monoclinic hafnia, missing O atom paired with a Nb dopant on a Hf site, q = 0, S = 1/2, 4-fold coordinated O site with a mean Hf–O distance of 2.20 Å, approximate C1 symmetry by PBEsol on HSE06 geometries → sum of Hf atomic spin populations 0.10 electrons, sum of Nb atomic spin populations 0.67 electrons, sum of O atomic spin populations 0.23 electrons
uncovered (110) face of tungsten, surface W atom (bonded to 10 W, and to N of the adsorbate; 0.2 Å above the adsorbate-free surface's top heavy atom) beside intact adsorbed HfCp(NMe2)3, adsorbate coverage of 0.88 per nm² by RPBE ΔSCF on r2SCAN+rVV10 geometries (remark: its lab check passed, but had no case like this; partly dissociated, with a bond stretched by over 18%) → E_B(W 4f7/2) (E_F = 0, calibrated to one experimental line) 31.29 eV, W 4f7/2 core-level shift with respect to the substrate line -0.10 eV
Al8SbAs7 (F-43m), interstitial B, an ordered alloy by DFT-r2SCAN (remark: the spin is unsure; a lower state may be missing) → unpaired-spin count for q = +1 0.0, unpaired-spin count for q = 0 1, unpaired-spin count for q = -1 0.0, local magnetic moment on the B atom in charge state 0, within its PAW sphere 0.25 Bohr magnetons
niobium disilicide (P6_222, no. 180), Cu dopant on a Nb site by DFT-r2SCAN → QTAIM atomic charge q(Cu) 0.07 e, Cu magnetic moment 0 Bohr magnetons, defect relaxation volume -2.3 Å3, d_min(Cu-Si) 2.53 angstrom, d_min(Cu-Nb) 3.08 angstrom
HZO (Pc, no. 7), interstitial H paired with a Sc dopant on a Hf site, total magnetization (μB): 1 for q = -1, 0 for q = -2 by DFT-r2SCAN (remark: one charge is never the lowest (negative U); such values missed their lab check) → reorganisation energy λ for q = -1, starting at the q = -2 equilibrium geometry 1.95 eV
uncovered (110) surface of GeO2 with the rutile structure, ordered monolayer of the alcohol C4H10O (R-OH → RO* + H*, R = butyl, H* on a surface anion) by BEEF-vdW on rev-vdW-DF2 geometries (remark: this kind of calculation missed its lab check; sensitive to the slab's thickness; at one density or more, protons moved, so the layer isn't quite the equation's product) → grafting density σ with minimum energy per molecule (σ = 2.8, 3.74 or 4.2) 2.80 molecules/nm²
α-cristobalite SiO2(101) with 4.9 single silanols per nm², reaction Ta-O-H* + SiH(NMe2)3 → Ta-O-SiH(NMe2)2* + HNMe2 (next cycle's ligand exchange; following O-H* + TaCl5 → O-TaCl4* + HCl and then O-TaCl4* + H2O → O-TaCl3(OH)* + HCl and then O-TaCl3(OH)* + H2O → O-TaCl2(OH)2* + HCl and then O-TaCl2(OH)2* + H2O → O-TaCl(OH)3* + HCl and then O-TaCl(OH)3* + H2O → O-Ta(OH)4* + HCl; the grafted Ta is bonded to one O and one OH of the surface), 1.63 nm² cell by r2SCAN+rVV10 → newly formed Si–O bond distance in the final state 1.66 angstrom
Cu(100) without adsorbates, recoil ejection of Cu from the surface, kick 25° from the outward normal at a random open azimuth to the outermost Cu, which has 8 Cu–Cu bonds to the surface, 1.01 nm² cell at 0 K by r2SCAN molecular dynamics (remark: this method missed its lab check on differences between elements' cohesive energies; may be off, as the trajectory didn't conserve energy well; a weaker kick sends it skimming sideways, and might free it in the end; from the kinematics of one elastic head-on hit from behind, so not a sputtering threshold) → kinematic minimum of the He ion energy for producing the threshold recoil 29.7 eV, kinematic minimum of the Ne ion energy for producing the threshold recoil 9.04 eV, kinematic minimum of the Ar ion energy for producing the threshold recoil 6.98 eV, kinematic minimum of the Kr ion energy for producing the threshold recoil 6.74 eV, kinematic minimum of the Xe ion energy for producing the threshold recoil 7.53 eV, threshold incident electron energy E_th for knock-on ejection 165 keV
2H-MoTe2:As (P63/mmc, [As] = 2.6×10²⁰ cm⁻³, 1% of Te sites), bulk layered structure, periodically repeated neutral impurities, r2SCAN+rVV10 lattice of the pure host, spin-orbit coupling not included by r2SCAN on r2SCAN+rVV10 geometries (remark: the same calculation in HSE06 missed its lab check) → optical (conductivity) effective mass of holes in the c direction (undoped host, RBA, same carrier density) 1.85 m0, optical effective mass in the plane normal to c of the pure host with the Fermi level rigidly shifted to give the same hole density 1.14 m0
alpha-calcium fluoride, missing F atom paired with an O dopant on a F site, lowest-energy configuration for each charge state by DFT-HSE06 (remark: not checked against measurements) → change in defect formation energy at -1.5% volumetric strain under hydrostatic deformation, charge state 0 8 meV, change in defect formation energy at +1.5% volumetric strain under hydrostatic deformation, charge state 0 -11 meV, strain-induced change in formation energy of the defect in charge state 0, most favourable orientation, (001) biaxial strain of -2% -15 meV, strain-induced change in formation energy of the defect in charge state 0, most favourable orientation, (001) biaxial strain of +2% -60 meV, change in defect formation energy at -1% strain under uniaxial stress along [110] for charge state 0, most favorable orientation 0 meV, change in defect formation energy at +1% strain under uniaxial stress along [110] for charge state 0, most favorable orientation -7 meV
TiAl3 (I4/mmm), S trapped at a vacancy of Al, the lowest of the inequivalent Al sites, S next to 4 Ti and 8 Al, including the vacancy's formation, S taken from H2S with release of H2, removed Al referred to the pure element by RPBE on rescaled r2SCAN geometries (remark: not checked against measurements) → heat of solution without zero-point correction 0.42 eV, ZPE-corrected solution energy (ZPE from r2SCAN) 0.33 eV
amorphous Ga-Zn oxide (Ga:Zn = 1:2), O atom (bonded to 4 Zn; 3.17 Å from the defect) at an O vacancy (charge +2; the missing O was bonded to 2 Ga and 1 Zn; nearest metals Zn at 2.8 Å, Ga at 2.9 Å, Ga at 3.0 Å, Zn at 3.0 Å and Ga at 3.3 Å) by LAK on r2SCAN geometries (remark: such values missed their lab check; a learned potential made the glass; includes a lasting rearrangement of the glass) → ¹⁷O QCC (C_Q) 2.08 MHz
V-for-Nb substitution in amorphous Ni60Nb40, unweighted average over sites by DFT-r2SCAN (remark: not checked against measurements; a learned potential made the glass; only 2 sites gave a value; sites were chosen for an easy hop of the host's atom) → vacancy binding energy, E_b, with a neighbouring Nb vacancy (positive if attractive) -0.14 eV, ΔE‡ for the hop into a neighboring Nb vacancy 0.75 eV
the aqueous cleavage of the Si-O bond of SiF3-OSiF3 (a cluster model of SiO2) by water (helped by H3PO4), 3 further explicit waters, etchant at 1 mol/L, an alternative to the lowest path found, associative path by PBE0-D3(BJ)/SMD//B3LYP-D4 (remark: this method missed its lab check; rough, as a constrained structure stands in for a saddle; the vibrations don't confirm a saddle) → free energy of activation ΔG_act (25 °C, max. rise from reactants or any prior minimum) 37.1 kJ mol⁻¹
the Σ3 (110) twist grain boundary in fcc Au by DFT-r2SCAN (remark: this method missed its lab check) → GB energy 0.292 J m-2, area-normalized excess volume 0.34 angstrom
As at the Cu(111)/bcc Ta(110) coincidence interface, areal solute density 1/0.78 nm⁻², commensurate 14:10 surface cells, θ = 10.2°, ε(Ta) = 3.1%, -2.7% by DFT-r2SCAN (remark: not checked against measurements; an idealized interface, with no sites tried inside the Ta; the conductor would break within itself first) → free-surface segregation energy of a solute from a substitutional site in bulk Cu to the Cu fracture surface (negative if bound) -1.29 eV
reaction Mo(N(CH3)2)* → Mo* + N(CH3)2* on Mo/Si-terminated tetragonal MoSi2(110) by optB88-vdW//rev-vdW-DF2 (remark: this method puts whole depositions too far uphill) → energy change of the surface reaction, each species adsorbed on its own 0.60 eV
Ir grain-boundary diffusion in fcc Rh along the Σ5 (210)[001] symmetric tilt boundary by DFT-PBEsol (remark: the same calculation in r2SCAN missed its lab check) → activation energy for diffusion along [001] (including any defect formation energy) 2.38 eV, activation energy for diffusion along [1-20] (including any defect formation energy) 2.70 eV
H-passivated Si(110) slab, one H per top Si atom, with 2.4 HF per square nanometre adsorbed on it, reaction HF(g) → HF(surface, split or whole), periodic surface cell, 1.25 nm² in area by HSE06//r2SCAN+rVV10 (remark: r2SCAN+rVV10 missed its lab check on metals; a rebuilt layer, which a real surface needn't reach) → mean differential reaction energy over the coverage step from 1.6 per nm² to this coverage -0.74 eV
uncovered TiN(100) surface, reaction SiH3(NiPr2) → SiH3* + NiPr2* (dissociative adsorption), slab model with a 1.16 nm² lateral cell by r2SCAN+rVV10 (remark: not checked against measurements) → reaction energy ΔE, separated reactants → product, at the most favorable site found -1.30 eV
In-Ga-Zn oxide (amorphous, 2:1:3 metal atomic ratio), O vacancy with one H 2.1 Å away (charge 0; as H on metal; the missing O was bonded to 2 In, 1 Ga and 1 Zn; the metals nearest to the vacant site are In at 1.7 Å, In at 1.8 Å, Ga at 2.5 Å, Zn at 2.6 Å and Zn at 3.2 Å) by DFT-HSE06 (remark: not checked against measurements; a learned potential made the glass) → energy with respect to the mean of the two adjacent charge states (positive means this state is never stable) 0.93 eV
Si_Se in free-standing monolayer 1T-SnSe2 by dielectric-dependent range-separated hybrid r2SCAN (remark: a charge is only barely stable) → highest thermodynamically stable charge state 2 e, most negative stable charge state -1 e
reaction TiCpCl3* → TiCl3* + (Cp)* on Si-terminated C54-TiSi2(111) precovered with 8.8 Si per nm², slab area 1.36 × 10⁻¹⁴ cm² per cell by RPBE//rev-vdW-DF2 → transition-state energy relative to the gas-phase reactant 2.42 eV
the reaction Si3H8* → SiH3SiH2SiH2* + H* on Ni-terminated δ-Ni2Si(100) (axes b < a < c) precovered with 5.7 Cl per nm², 1.05 nm² cell by harmonic transition-state theory on optB88-vdW//rev-vdW-DF2 (remark: the same calculation in rev-vdW-DF2 missed its lab check on clean surfaces' barriers; an adsorbate has partly split) → log10 of the backward rate constant in site⁻¹ s⁻¹ at 300 °C and unit coverages 5.2
rhombohedral YOF (R-3m), As on O's site by r2SCAN with HSE06 band edges (remark: an unsure finite-size correction; the carriers may be the host's own; a charge may not be stable; the host's gap may be too narrow; this method missed its lab check) → transition level ε(+7/+5) measured from the VBM 0.95 eV, transition level ε(+7/+5) measured down from the CBM 5.69 eV
Hf0.5Zr0.5O2 in the orthorhombic Pbcn structure with 3.12% Mg and 3.12% W substitution on the cation sublattice, relaxed lattice parameters and positions (zero stress), one Hf15Zr15MgWO64 SQS, no configurational averaging by r2SCAN+rVV10 → mean net Bader charge of Mg 1.77 e, mean net Bader charge of Hf 2.73 e, mean net Bader charge of Zr 2.70 e, mean net Bader charge of W 3.18 e, mean net Bader charge of O -1.35 e
β-Ga2O3 (C2/m), K on Ga's site, on the Ga site with 6 O neighbours at a mean 2.00 Å, net spin 1 μB at charge -1 and 0 μB at charge -2 by DFT-r2SCAN (remark: one charge is never the lowest (negative U); such barriers missed their lab check, and real ones can be far lower) → classical e⁻ capture barrier (CCD curve crossing, q_initial = -1) 0.20 eV, E_b (Marcus), electron capture, q = -1 0.61 eV
Si3N4(0001) (β phase) covered by NH2 at 6.0 per nm² and NH at 6.0 per nm², etch step (*N)2(*NH)SiF + HF(g) + NH3(g) → (*N)(*NH)SiF2 + *NH + NH3(g) (HF breaking the Si-N back bond (to *N), with NH3 as the proton's relay), periodic surface cell, 1.50 nm² in area by rev-vdW-DF2//r2SCAN+rVV10 (remark: r2SCAN+rVV10 missed its lab check on barriers; a higher saddle may lie on the way; the saddle covers only a later part of the step) → E_a from the adsorbed state 1.29 eV, transition-state energy relative to the separated reactants 0.12 eV
gas-phase conversion of Al(CH3)(OH)2 to Al(OH)3 via protonolysis by H2O with release of CH4 by r2SCAN-D4//ωB97X-D3(BJ) → heat of reaction ΔH at 298 K -134.7 kJ mol⁻¹
In-Ga-Zn oxide (amorphous, 1:4:1 metal atomic ratio), O atom (bonded to 1 Ga and 2 Zn; 3.04 Å from the defect) at an O vacancy (charge 0; the missing O was bonded to 1 In and 2 Ga; nearest metals In at 1.2 Å, Ga at 1.6 Å, Ga at 3.2 Å, Ga at 3.3 Å and Ga at 3.4 Å) by LAK on r2SCAN geometries (remark: such values missed their lab check; a learned potential made the glass; includes a lasting rearrangement of the glass) → ¹⁷O QCC (C_Q) 5.86 MHz
Hf-O bond breaking by HF(aq) in HfO2 modeled as a Hf(OH)3-OHf(OH)3 cluster, 1 additional explicit water molecule(s), 1 M etchant, pathway starting with coordination of the new group to the metal by r2SCAN-D4/SMD//B3LYP-D4 (remark: this method missed its lab check; the change with temperature is unreliable; the metal has fewer neighbors than in many solids, so may react far more easily than its film; the metal may hold too few waters; ωB97M-V's barriers on metals are below measured ones; forms with a further bridge, which can be much lower, were left out) → log10 of the reaction rate per bond in 1/s from the Eyring equation at 80 °C with 1 M etchant 3.2
hydroxylated α-Al2O3(0001) (15.3 bridging OH/nm²), band of the umbrella of CH3 bonded to Si (3 modes per cell) at the reacting site before the step O-SiMe3* + Al2Me6 → O-Al2Me5* + SiMe4 (earlier: SiMe3(NMe2) binds at O-H and loses NMe2 as HNMe2), computational cell 1.4 nm² in area by DFT-PBEsol (remark: such values missed their lab check in r2SCAN+rVV10) → intensity-weighted harmonic frequency ΣI_iω_i/ΣI_i 1187 1/cm